Task: estimate the RPBE on rescaled rev-vdW-DF2 geometries result for inward diffusion of N at the Si/Ti-terminated C54-TiSi2(131) surface (axes a < b < c, the most weakly bound atom of an adsorbed layer of 5.4 N atoms/nm² (4 per cell), with the others left on the surface, from its most stable site up to 2.15 Å deep to that 2.15 to 4.3 Å deep) (remark: not checked against measurements; metastable, as a structure with a displaced host atom lies lower).
Answer: overall barrier (without zero-point energy) 1.90 eV

Q: What does DFT-r2SCAN give for substitutional Sn on the Ga site at the Ga-core vacancy-type Frank partial in gallium(III) arsenide (GaAs) (F-43m, cubic) (b = 1/3⟨111⟩, line direction ⟨110⟩, stacking fault on (111), lowest-energy core structure found, one defect per 16.0 Å of dislocation line)?
A: The distance from Sn to its nearest atom (in the bulk, charge +1) is 2.60 Å and the Löwdin charge of Sn (in the bulk, charge +1) is 0.50 e.

Q: What does LAK on r²SCAN geometries give for a Ga atom (bonded to 4 O; 3.95 Å from the defect) at an O vacancy (charge +2; the missing O was bonded to 1 In, 1 Ga and 2 Zn; nearest metals In at 2.2 Å, Zn at 2.3 Å, Ga at 2.5 Å, Zn at 2.6 Å and In at 3.6 Å) in amorphous In-Ga-Zn-O (In:Ga:Zn = 3:2:1) (remark: such values missed their lab check; a learned potential made the glass; includes a lasting rearrangement of the glass)?
A: The quadrupole coupling C_Q of ⁷¹Ga is 12.6 MHz.

Q: What does DFT-r2SCAN give for an In atom (bonded to 6 O; 3.20 Å from the defect) at an O vacancy with one H 2.7 Å away (charge -1; as H on metal; the missing O was bonded to 1 In and 3 Zn; the metals nearest to the vacant site are In at 1.4 Å, Zn at 2.2 Å, Zn at 2.4 Å, Zn at 3.0 Å and In at 3.2 Å) in amorphous InGaZnO4 (remark: not checked against measurements; a learned potential made the glass; metals trap two of the electrons, and in HSE06 such forms are almost never as stable as charge +1; includes a lasting rearrangement of the glass; without the cell's charged background, about 0.2 eV higher per unit of positive charge; with the core hole its sign may differ)?
A: The initial-state In 1s binding-energy shift (relative to its element's mean in the defect-free film) is -0.11 eV and the initial-state In 1s binding-energy shift (relative to the same atom without the defect) is 0.12 eV.

Q: What does DD-PBE0 give for H_i defect in amorphous In-Ga-Sn oxide, cation ratio In:Ga:Sn = 4:1:1 (average over sites) (remark: a learned potential made the glass; not checked against measurements)?
A: The lowest single-hop barrier (charge +1, the proton moves to another O) is 0.83 eV.

Q: What does DFT-r2SCAN give for Sn substituting for Ni at the coincidence interface of NiAl(110) with O-terminated α-quartz SiO2(0001) (one solute atom per 1.74 nm², matched at 15:8 surface cells, rotated by 30°, SiO2 strained by 2.9% and 0.8%) (remark: not checked against measurements; an idealized interface, with no sites tried inside the SiO2; the partner has distorted; the conductor would break within itself first; the fracture surfaces are metastable; the bare oxygen-rich face may have a lower form)?
A: The free-surface segregation energy from a substitutional site in bulk NiAl (negative if bound) (solute on the NiAl fracture surface) is -5.13 eV.

Q: What does DFT-r2SCAN give for an H atom (neighbours Zn at 1.62 Å (which has 3 O), Zn at 1.73 Å (4 O); nearest O at 2.57 and 2.67 Å) at an O vacancy with one H 2.2 Å away (charge -1; as H on metal; the missing O was bonded to 2 Ga and 2 Zn; the metals nearest to the vacant site are Ga at 1.4 Å, Ga at 1.6 Å, Zn at 2.1 Å, Zn at 2.6 Å and Zn at 2.7 Å) in amorphous GaZnO_x (Ga/Zn = 1/1) (remark: such values missed their lab check, which had only other elements; a learned potential made the glass; metals trap two of the electrons)?
A: The quadrupole coupling C_Q of ²H is 0.085 MHz and the field-gradient asymmetry η is 0.09.

Q: What does PW6B95-D3(BJ)//ωB97X-D3(BJ) give for an intermediate in the gas-phase exchange of ligands between W(CH3)6 and AlH3 to give WH(CH3)5 and AlH2(CH3) (singlet, with both the reactant and the product bonds) (remark: not checked against measurements)?
A: The enthalpy at 298 K relative to the separated reactants is -121.3 kJ/mol.

Q: What does r²SCAN+rVV10 give for a surface O atom (bonded to H and Al; accepting an H bond from O, donating an H bond to Cl; 0.1 Å below the adsorbate-free surface's top heavy atom) beside reacted SiH2Cl2 (split into ClH2Si (on O) and Cl (with no bond to the surface)) on (3OH + H2O)/AlN(0001) with one adsorbate on each top-layer Al (surface coverage 1.00 nm⁻²) (remark: the slab has an unscreened polarization field; the surface is metastable, as it has a lower form; other products may be lower)?
A: The bond length O-H is 0.96 Å, the bond length O-Al is 1.74 Å, the hydrogen-bond length from H to its acceptor (donated to Cl) is 2.28 Å and the hydrogen-bond length from H to its acceptor (accepted from O) is 1.63 Å.

Q: What does r²SCAN on HSE06 geometries give for an Au-for-Si substitution (AuSi) in 4H-silicon carbide (4H polytype, charge 0, spin 3/2, on the hexagonal site of Si, about C3v symmetry, nucleus: Si with 4 C at 1.85 to 1.89 Å, 3.11 Å from the atom with the most spin, mean of 6 alike)?
A: The net spin on the atom (in its Voronoi cell) is 0.016 electrons.

Task: estimate the transition-state theory with Eckart tunneling on PW6B95-D3(BJ)//ωB97X-D3(BJ) result for the reaction of MoF5I with HI to form MoF4I2 and HF in the gas phase (remark: the same calculation in ωB97M-V missed its lab check on rates).
Answer: log10 of the rate constant in cm³ molecule⁻¹ s⁻¹ (100 °C, high-pressure limit) -24.5, log10 of the rate constant in cm³ molecule⁻¹ s⁻¹ (200 °C, high-pressure limit) -22.2, log10 of the rate constant in cm³ molecule⁻¹ s⁻¹ (300 °C, high-pressure limit) -20.6 and log10 of the rate constant in cm³ molecule⁻¹ s⁻¹ (400 °C, high-pressure limit) -19.5

Task: estimate the r²SCAN with a full core hole result for an O atom (neighbours In at 2.03 Å (which has 6 O), In at 2.07 Å (5 O), In at 2.10 Å (6 O)) in amorphous InZnO_x (In/Zn = 1/3) (pristine, quenched model 7, 1 eV broadening, energies calibrated against the measured ZnO peak) (remark: such values missed their lab check; a learned potential made the glass).
Answer: onset of the O K-edge absorption (where the cross-section reaches 0.25 Mb) 531.41 eV, centroid of the O K-edge absorption (over 528 to 548 eV) 538.51 eV, peak energy of the O K-edge absorption (1st of 4 peaks) 533.0 eV, peak energy of the O K-edge absorption (2nd of 4 peaks) 538.6 eV, peak energy of the O K-edge absorption (3rd of 4 peaks) 542.9 eV and peak energy of the O K-edge absorption (4th of 4 peaks) 547.1 eV

Task: estimate the DFT-HSE06 result for an Al vacancy near the pseudomorphic Al0.25Ga0.75N/GaN(0001) interface (Al0.25Ga0.75N side of interface 2, which is the N-polar (000-1) face of GaN, 1.0 Å in, 4 N nearest neighbours) (remark: one site in one model; a metastable level; the defect moves or rebonds away from this site; this method missed its lab check; includes rebonding).
Answer: vertical level above valence band of GaN (charge +3 to +2) 2.07 eV, relaxation energy after the vertical transition (charge +3 to +2) 1.14 eV, vertical level above valence band of GaN (charge +2 to +3) -0.29 eV, relaxation energy after the vertical transition (charge +2 to +3) 1.21 eV and mass-weighted displacement ΔQ between the charge states (+3/+2) 14.4 amu^½ Å

Q: What does DFT-r2SCAN give for a Ga atom (bonded to 4 O; 2.41 Å from the defect) at interstitial H (charge +1; as a hydroxyl; nearest metals Ga at 2.4 Å, Ga at 2.5 Å, Ga at 2.9 Å, Ga at 3.1 Å and Zn at 3.3 Å) in amorphous GaZnO_x (Ga/Zn = 5/1) (remark: not checked against measurements; a learned potential made the glass; without the cell's charged background, about 0.2 eV higher per unit of positive charge; with the core hole its sign may differ)?
A: The initial-state Ga 1s binding-energy shift (relative to its element's mean in the defect-free film) is 0.55 eV and the initial-state Ga 1s binding-energy shift (relative to the same atom without the defect) is 0.29 eV.

Task: estimate the DD-PBE0 on HSE06 geometries result for a Ni-for-Zn substitution (NiZn) in zinc(II) oxide (ZnO) (charge 0, spin 1, about Cs symmetry, nucleus: O with 4 Zn at 1.97 to 1.98 Å, 4.95 Å from the atom with the most spin).
Answer: isotropic ¹⁷O hyperfine coupling a -0.74 MHz, axial ¹⁷O hyperfine coupling b (A∥ = a + 2b) -0.21 MHz, quadrupole coupling eQVzz/h of ¹⁷O -0.10 MHz and net spin on the atom (in its Voronoi cell) 0.002 electrons

Task: estimate the DFT-HSE06 result for V_O–2F complex near the interface of a-HfO2 on a-SiO2 (in the amorphous HfO2, 2.0 Å away from interface 1) (remark: one site in one model; a metastable level; the glass itself may hold the carrier; this method missed its lab check).
Answer: transition level above valence band of amorphous HfO2 (+1/0) 0.61 eV

Q: What does rev-vdW-DF2 give for solid C9H18N3O6Sb (SMILES CN(C)C(=O)[O][Sb]([O]C(=O)N(C)C)[O]C(=O)N(C)C) (molecular crystal, space group P21/c, Z = 4 in the primitive cell) (remark: this method missed its lab check on differences between like compounds; melting and decomposition are ignored; this functional's sublimation energies depend on the pseudopotentials)?
A: The log10 of the vapor pressure in Pa (25 °C) is -6.5, the log10 of the vapor pressure in Pa (125 °C) is -0.2, the log10 of the vapor pressure in Pa (175 °C) is 1.9, the log10 of the vapor pressure in Pa (225 °C) is 3.5 and the sublimation temperature at a vapor pressure of 1 Torr is 455 K.

Q: What does DFT-r2SCAN give for a Be-for-In substitution neighboring a missing P atom (BeIn–VP) in indium(III) phosphide (InP) (charge state 0) (remark: the vacancy's electrons may be shared out unevenly)?
A: The Bader charge of In (one atom 4.9 Å from the defect's centre) is 0.82 e, the Bader charge of In (mean over 2 atoms 5.0 Å from the defect's centre) is 0.82 e, the Bader charge of In (one atom 5.4 Å from the defect's centre) is 0.81 e and the Bader charge of P (one atom 5.6 Å from the defect's centre) is -0.81 e.

Task: estimate the transition-state theory with Eckart tunneling on CCSD(T)//ωB97X-D3(BJ) result for the reaction of Nb(OH)Cl4 with H2O to form Nb(OH)2Cl3 and HCl in the gas phase (remark: the same calculation in ωB97M-V missed its lab check on rates; its basis overbinds saddles with such heavy atoms, so the barrier is probably too low).
Answer: log10 of the rate constant in cm³ molecule⁻¹ s⁻¹ (100 °C, high-pressure limit) -15.3, log10 of the rate constant in cm³ molecule⁻¹ s⁻¹ (200 °C, high-pressure limit) -15.0, log10 of the rate constant in cm³ molecule⁻¹ s⁻¹ (300 °C, high-pressure limit) -14.7 and log10 of the rate constant in cm³ molecule⁻¹ s⁻¹ (400 °C, high-pressure limit) -14.5

Task: estimate the r²SCAN+rVV10 on rescaled r²SCAN geometries result for O in an interstitial position (O_i) in N6Ta5 (P6_3/mcm, hexagonal) (in equilibrium with O2 at 1 bar, compound phases excluded) (remark: not checked against measurements; the real crystal is probably full of vacancies, unlike this ideal one).
Answer: log10 of the solubility in O atoms per host atom (100 °C) -13.6, log10 of the solubility in O atoms per host atom (400 °C) -9.8 and log10 of the solubility in O atoms per host atom (800 °C) -8.0

Task: estimate the r²SCAN+rVV10 result for the reaction Si-O + HCl → Si-Cl + H-O of one molecule with one Si-O bond in non-crystalline SiO2 of normal mass density from a bond-switching simulation (at a single typical bond 1.61 Å long, where the attacked silicon has 4 Si–O bonds and the leaving oxygen has 2 O–Si bonds 146° apart, ahead of the molecule's arrival) (remark: the glass is a bond-switching model).
Answer: Bader charge of the attacked Si 3.27 e and Bader charge of the leaving O -1.63 e

Task: estimate the DFT-r2SCAN result for a (V_O + 2F) defect near the interface of SiO2 on the polar surfaces of GaN (a-SiO2/GaN(000-1) N-face, interface 2, 1.4 Å into the a-SiO2) (remark: one site in one model; includes a wider rearrangement of the stack; not checked against measurements).
Answer: binding energy (positive if bound) relative to 2 free F atoms (Fermi level at the VBM of GaN) 6.27 eV and binding energy (positive if bound) relative to 2 free F atoms (Fermi level at mid-gap of GaN) 8.64 eV

Q: What does HSE06 on r²SCAN geometries give for a Zn atom (bonded to 4 O; 2.99 Å from the defect) at an O vacancy holding two H (charge +2; as one H on metal and a hydroxyl; the missing O was bonded to 2 In and 2 Zn; nearest metals In at 2.1 Å, Zn at 2.1 Å, Zn at 2.4 Å, In at 2.8 Å and Zn at 3.0 Å) in amorphous In-Zn oxide (In:Zn = 1:2) (remark: such values missed their lab check; a learned potential made the glass)?
A: The quadrupole coupling C_Q of ⁶⁷Zn is 31.2 MHz.

Task: estimate the r²SCAN with semicore states result for an In atom (bonded to 5 O at 2.08 to 2.25 Å) in amorphous In-Ga-Zn-O (In:Ga:Zn = 1:1:4) (defect-free quenched configuration #5) (remark: such values missed their lab check, which had only other elements; a learned potential made the glass).
Answer: quadrupole coupling C_Q of ¹¹⁵In 181 MHz

Q: What does LC-ωPBE-D3(BJ)/SMD//B3LYP-D4 with no outer waters and a literature proton hydration energy give for the H⁺-releasing reaction of aqueous [As(HPO4)(OH)4]⁻ to [AsO2(HPO4)(OH)]²⁻ + H2O + H⁺ (ligand, in any protonation state: phosphate) (remark: the same calculation in ωB97M-V/SMD missed its lab check; the method's mean absolute error on like measurements is 4.1 log units)?
A: The pKa at 25 °C is 4.7.

Q: What does DFT-PBEsol give for Zn-doped rock-salt CaO (2 Zn replacing Ca in 16 formula units) (one quasi-random cell, stress-free, space group Fmm2, pseudocubic axes a ≤ b ≤ c, single domain at 0 K and fixed strain) (remark: not checked against measurements; functionals disagree on whether it's polar; the cell is polar, so this may be a frozen ferroelectric's response)?
A: The permittivity between fields of ±1 MV/cm (along a) is 40.2, the polarization induced by 1 MV/cm (along a) is 3.47 μC/cm² and the energy density stored at 1 MV/cm (along a) is 1.64 J/cm³.

Q: What does r²SCAN+rVV10 give for the reaction Mn* + 2 Cl* + PEt3(g) → Mn vacancy + MnCl2(PEt3)(g) at a top Mn atom (originally bonded to 5 Cl) on (10-14) MnCl2 surface (cell area 1.58 nm²) (remark: not checked against measurements)?
A: The overall reaction energy per atom removed is 1.54 eV.

Q: What does a mean-field microkinetic model on RPBE//rev-vdW-DF2 (worse than guessing on published processes) give for two-step tungsten thermal ALD on a W(110) substrate with a WO2Cl2–AlH3(N(CH3)3) pulse sequence (doses: 10 Pa for 2 s then 100 Pa for 10 s, with 5 s purges) (remark: this model missed its lab check; saturation is unsure, as dense layers rebuild the surface; the cycles deposit an excess of the co-reactant's metal, with solid Al2O3 favoured; the co-reactant alone keeps depositing its own metal)?
A: The net W growth per cycle (100 °C) is 0.00 atoms/nm², the net W growth per cycle (200 °C) is 0.00 atoms/nm², the net W growth per cycle (300 °C) is 0.00 atoms/nm² and the net W growth per cycle (400 °C) is 0.00 atoms/nm².

Q: What does a mean-field microkinetic model on r²SCAN+rVV10//rev-vdW-DF2 (worse than guessing on published processes) give for thermal ALD of Co on Co(0001) from Co(EtCp)2, then O2, then NH3 (doses: 10 Pa for 2 s then 100 Pa for 10 s then 100 Pa for 10 s, with 5 s purges) (remark: this model missed its lab check; the model has no sink for the precursor's carbon, so any that stays limits growth; no sign that the precursor is stable; saturation is unsure, as dense layers rebuild the surface)?
A: The highest temperature of the ALD window (scanned from 50 to 400 °C) is 400 °C.

Q: What does ωB97X-D3(BJ) give for the reactant complex of the gas-phase ligand exchange MoHCp(CO)3 + Al(CH3)3 → MoH(CH3)(CO)3 + Al(CH3)2Cp (S = 0)?
A: The Al-C distance (bond that the reaction forms) is 3.45 Å and the Al-C Mayer bond order (bond that the reaction forms) is 0.00.

Task: estimate the r²SCAN+rVV10 result for the reaction In-O + NH3 → In-NH2 + H-O of one molecule with one In-O bond in In2O3 in non-crystalline form (at the saddle point for a chosen 2.15 Å In–O bond whose attacked In is bonded to 5 O and whose leaving O is bonded to 4 In at 99°, 102° and 107° to it) (remark: a learned potential made the glass; other bonds change too; the attacked bond doesn't fully break).
Answer: Bader charge of the attacked In 1.91 e, Bader charge of the leaving O -1.28 e, Bader charge of the molecule's N -1.38 e and Bader charge of the transferred H 0.58 e

Task: estimate the DFT-r2SCAN result for Mn on an Al site at the Σ9 (221)[1-10] symmetric tilt grain boundary of CsCl-structured NiAl (1 solute atom per 0.74 nm²) (remark: not checked against measurements).
Answer: segregation energy from a substitutional site in bulk NiAl (negative if bound) (most stable site) -0.16 eV